Task: estimate the LAK on r2SCAN geometries result for an O atom (bonded to 2 In and 1 Zn; 2.56 Å from the defect) at interstitial H (charge -1; as a hydroxyl; nearest metals In at 2.5 Å, In at 2.5 Å, In at 2.8 Å, Zn at 2.8 Å and In at 3.0 Å) in a-InGaZnO₄ cooled at a rate of 270 × 10¹² K/s (remark: such values missed their lab check; a learned potential made the glass; metals trap two of the electrons, and in HSE06 such forms are almost never as stable as charge +1).
Answer: quadrupole coupling C_Q of ¹⁷O -4.25 MHz